| Formula | Symmetry | Case | Method | Remark | Result |
|---|---|---|---|---|---|
| Y₂AsO₂ | I4/mmm, #139 | - | GGA-PBEsol | - | N(E) within ~0.4 eV of EF 0.188 states/eV per atom; max. Γ phonon freq. (computed cell) 633.1 cm^-1 |
| Zr3GeO8 | C2/m | - | DFT-LDA | - | calculated direct band gap 2.155 eV |
| Sr₂LiNSe | P4/mmm, #123 | - | RPA@r²SCAN | - | formation energy from the elements -1.28 eV atom⁻¹ |
| In2AlNAs2 | P3m1 | - | PET-MAD-S 1.6 (machine-learned potential) | without LO-TO splitting | highest phonon wavenumber at q = 0 (without LO–TO splitting) 520 cm^-1 |
| Zn₇Se₆Te | R3m, #160 | - | r²SCAN | without LO-TO splitting | highest phonon wavenumber at q = 0 (without LO–TO splitting) 243 cm^-1 |
| Al₄GaN₅ | I-4, #82 | at 10 GPa | GGA-PBEsol | - | calculated direct band gap 3.614 eV |
| Al4P2AsSb | I-4 | - | SOGGA | - | hole eff. mass (directional harmonic avg.) 0.274 mₑ |
| SnCaS₂ | P4/mmm, #123 | - | WC | - | formation energy from the elements -1.35 eV atom⁻¹ |
| AuAg₂MnS₄ | I-42m, #121 | +1% biaxial strain in the (001) plane | GGA-PBEsol | - | lowest Γ-point phonon frequency excluding acoustic modes (imaginary reported as negative) -41.20 cm^-1 |
| Ga₃BNSb₃ | Cm, #8 | - | r²SCAN+SOC | - | V/N 21.9 Å3/atom |
| Ni₂YMgP₂ | P-3m1, #164 | - | GGA-PBEsol | - | Hill-averaged Poisson ratio 0.293; isotropic aggregate VP 5.732 km s⁻¹; transverse sound velocity vt of the polycrystalline aggregate 3.101 km s⁻¹; Debye temperature from elastic constants 415.5 K |
| Ca2Rh3Al | R-3m | - | PET-OMat-S (machine-learned potential) | - | formation energy from the elements -0.61 eV atom⁻¹ |
| Ag₂CaSe₂ | P-3m1, #164 | - | DD-r²SCANH | - | calculated band gap 1.79 eV |
| Cu₂AuPd | R3m, #160 | - | EAM (force field) | - | bulk modulus B 151 GPa |
| SnAgY₂ | Fm-3m, #225 | - | r²SCAN | - | electron-phonon coupling strength λ 0.454; electronic mean free path ℓ at 300 K 3.940 nm |
| BaScSn | P4/nmm | - | HISS | - | lowest Γ-point phonon frequency excluding acoustic modes (imaginary reported as negative) 72.32 cm^-1 |
| GaAl5P3As3 | P3m1 | - | GGA-PBEsol | - | elastic constant C13 39.30 GPa; elastic constant C33 161.3 GPa; elastic constant C44 33.93 GPa; Hill-averaged Poisson ratio 0.274; Vickers hardness HV from an empirical formula 6.338 GPa; isotropic aggregate VP 6.345 km s⁻¹ |
| MgCaBaTe₃ | Cmcm, #63 | -1.5% biaxial strain in the (100) plane | PET-OMat-S (machine-learned potential) | - | energy difference ΔE with respect to the unstrained lattice 2.010 meV per atom; average in-plane normal stress (+ tensile, − compressive) -0.624 GPa |
| Ti2In | Cmcm | -1.5% biaxial strain in the (001) plane | HSE | - | V/N 17.8 Å3/atom |
| Bi₂SrO₄ | C2/m, #12 | on the lattice of CaBi2O4 | r²SCAN | - | static εr 24.1 |
| Pt₄I₅Br₃ | P1, #1 | - | r²SCAN | - | average electronic part of the relative permittivity 6.937; static refractive index n(0) averaged over directions 2.634 |
| Hg₄Mg₂TeSSe₄ | C2/m, #12 | - | GGA-PBEsol | - | V/N 22.6 Å3/atom |
| GaInRbCsO₄ | I-4, #82 | - | GGA-PBEsol | - | average electronic part of the relative permittivity 3.668; static refractive index n(0) averaged over directions 1.915; linear birefringence (e-ray index minus o-ray index) -0.034 |
| La₂H₂ClI₃ | P3m1, #156 | - | rVV10 | - | conduction-band effective mass 1.30 mₑ |
| CdPbBaO₂Cl₂ | Cm, #8 | - | GGA-PBEsol | - | transverse sound velocity vt of the polycrystalline aggregate 1.649 km s⁻¹; Debye temperature from elastic constants 195.0 K |
| Ba₂OBrI | C2/m, #12 | - | GGA-PBEsol | - | Voigt–Reuss–Hill shear modulus 3.87 GPa; Hill-averaged Young's modulus 10.71 GPa; Hill-averaged Poisson ratio 0.382; isotropic aggregate VP 2.139 km s⁻¹; transverse sound velocity vt of the polycrystalline aggregate 0.934 km s⁻¹ |
| ZnAuCa₄ | P4/mmm, #123 | - | HSE | - | N(E) within ~0.2 eV of EF 0.687 states/eV per atom |
| GaCdCuS₃ | Cm, #8 | +3% biaxial strain in the (001) plane | PET-OMAD-S (machine-learned potential) | - | V/N 20.7 Å3/atom |
| In₃LiSb₂Te₂ | P-4m2, #115 | - | SevenNet-0 (machine-learned potential) | without LO-TO splitting | highest phonon wavenumber at q = 0 (without LO–TO splitting) 264 cm^-1 |
| InAsS | P2₁/m, #11 | +2.4% uniaxial strain along [100] | DFT-LDA | - | energy difference ΔE with respect to the unstrained lattice 2.488 meV per atom; uniaxial stress (+ tensile, − compressive) 1.544 GPa |
| CdZnS₂ | P-4m2, #115 | - | DFT-LDA | - | V/N 21.4 Å3/atom |
| PbMnTi | P6₃/mmc, #194 | - | r²SCAN | doubtful | net spin moment 0.68 μB/atom |